Simulation summary

surface step SiH₄* + F* → SiH₃* + HF* on an Ru(0001) slab carrying 11.8 preadsorbed F atoms per nm², in-plane cell area 1.02 nm² by harmonic transition-state theory on rev-vdW-DF2 (remark: this method missed its lab check on clean surfaces' barriers; the barrier may be too high, as the path starts above the reactants' lowest state; only an estimate, as no saddle converged) → log10 of the forward rate constant in s⁻¹ (200 °C, per site at unit coverages) -3.1, log10 of the forward rate constant in s⁻¹ (300 °C, per site at unit coverages) -0.3, log10 of the forward rate constant in s⁻¹ (400 °C, per site at unit coverages) 1.8